Calculated properties

[vdW-DF-C09] Fe₅Co₄Pd (P4/mmm) (remark: doubtful: the k-mesh, or the interpolation on it, may be too coarse): mean density of states in a window of roughly ±0.2 eV centred on E_F = 0.728 states/eV per atom, electron spin polarization in an energy window around E_F = -57.54 %
[PBEsol] Ag₂NiSn (P4/nmm): mean density of states in a window of roughly ±0.2 eV centred on E_F = 0.441 states/eV per atom
[LDA] AgCu2Sn (Amm2), -1% biaxial strain in the (100) plane: mean density of states in a window of roughly ±0.2 eV centred on E_F = 0.258 states/eV per atom
[r2SCAN] Cu2Mn2AsSb (P4mm) (remark: not the ground state): mean density of states in a window of roughly ±0.2 eV centred on E_F = 0.465 states/eV per atom, electron spin polarization in an energy window around E_F = -36.07 %, maximum local spin moment = 3.961 μB
[PBEsol] EuTiO₃ (Pm3̄m), at 6 GPa (remark: doubtful): mean density of states in a window of roughly ±0.2 eV centred on E_F = 0.717 states/eV per atom, electron spin polarization in an energy window around E_F = 74.01 %
[PBE] Pd₅InP (P4/mmm): mean density of states in a window of roughly ±0.2 eV centred on E_F = 0.164 states/eV per atom
[AM05] PtNi₃Al₄ (P4/mmm): mean density of states in a window of roughly ±0.2 eV centred on E_F = 0.411 states/eV per atom
[AM05] cubic Laves phase ThRu₂, +2% biaxial strain in the (001) plane, other dimensions held: mean density of states in a window of roughly ±0.2 eV centred on E_F = 1.269 states/eV per atom
[TPSS] PdCuSn₈ (C222): mean density of states in a window of roughly ±0.2 eV centred on E_F = 0.396 states/eV per atom
[PBEsol] B2 PdCu (Pm3̄m), at 12 GPa (remark: doubtful): mean density of states in a window of roughly ±0.2 eV centred on E_F = 0.668 states/eV per atom
[SCAN] face-centered cubic Ru: mean density of states in a window of roughly ±0.2 eV centred on E_F = 1.048 states/eV per atom, avg. Fermi velocity v_F = 6.902 10⁵ m/s
[RPBE] GeAs₂S₂Te₂ (I4̄m2) (remark: doubtful): mean density of states in a window of roughly ±0.2 eV centred on E_F = 0.321 states/eV per atom
[PBEsol] NiZnGa₄ (C2/m): mean density of states in a window of roughly ±0.2 eV centred on E_F = 0.316 states/eV per atom
[PBEsol] LiPd₄PBi₂ (P4/mmm), on the lattice of LiCo4PBi2: mean density of states in a window of roughly ±0.2 eV centred on E_F = 0.418 states/eV per atom
[vdW-DF-cx] ZrBr (R3̄m), +1.6% biaxial strain in the (0001) plane (remark: doubtful): mean density of states in a window of roughly ±0.2 eV centred on E_F = 0.172 states/eV per atom
[vdW-DF-cx] AlCo (Pm3̄m), on the lattice of TiCo: mean density of states in a window of roughly ±0.2 eV centred on E_F = 0.673 states/eV per atom, avg. Fermi velocity v_F = 2.671 10⁵ m/s, Hill-averaged shear modulus G_H = 83.38 GPa, E_VRH = 202.4 GPa, elastic modulus C11 = 191.6 GPa, elastic modulus C12 = 81.04 GPa [measured: unstrained AlCo (B2, Pm-3m): Young's modulus = 294 GPa]
[r2SCAN] MgCu₂SiO₄ (P3̄m1), at 6 GPa (remark: doubtful): mean density of states in a window of roughly ±0.2 eV centred on E_F = 0.284 states/eV per atom
[PBEsol] ZrTaGe2 (Pmmm): mean density of states in a window of roughly ±0.2 eV centred on E_F = 0.506 states/eV per atom
[r2SCAN+rVV10] Sn2ZrNbO6 (Pmm2), on the lattice of Ge2ZrNbO6: mean density of states in a window of roughly ±0.2 eV centred on E_F = 0.180 states/eV per atom
[PBEsol] fcc Pd, at 2.5 GPa: mean density of states in a window of roughly ±0.2 eV centred on E_F = 2.097 states/eV per atom, avg. Fermi velocity v_F = 3.041 10⁵ m/s, free-carrier plasma energy averaged over all directions = 7.559 eV, product of resistivity and electron mean free path, averaged over directions = 4.020 10⁻¹⁶ Ω m² [measured: Pd (Fm-3m) at ambient pressure: plasma energy = 5.5 eV]
[PBE+D3(BJ)] 1T-TiSe2 (P-3m1), +1% biaxial strain in the (0001) plane: mean density of states in a window of roughly ±0.2 eV centred on E_F = 0.310 states/eV per atom, avg. Fermi velocity v_F = 3.966 10⁵ m/s, E_strained − E_unstrained = 1.384 meV/atom, mean biaxial stress (tension positive) = 1.332 GPa
[PBE+D3(BJ)] MgCuO₂ (P4mm), on the lattice of MgSnO2 (remark: doubtful): mean density of states in a window of roughly ±0.2 eV centred on E_F = 0.197 states/eV per atom
[LAK] BeFeNi₂ (P4/mmm), +2.25% biaxial strain in the (001) plane: mean density of states in a window of roughly ±0.2 eV centred on E_F = 0.440 states/eV per atom, avg. Fermi velocity v_F = 5.255 10⁵ m/s, electron spin polarization in an energy window around E_F = -38.73 %, maximum local spin moment = 3.115 μB
[PBEsol] CaCuAlSb₂ (P3m1), +1.5% biaxial strain in the (0001) plane: mean density of states in a window of roughly ±0.2 eV centred on E_F = 0.102 states/eV per atom, E_strained − E_unstrained = 4.105 meV/atom, mean biaxial stress (tension positive) = 1.790 GPa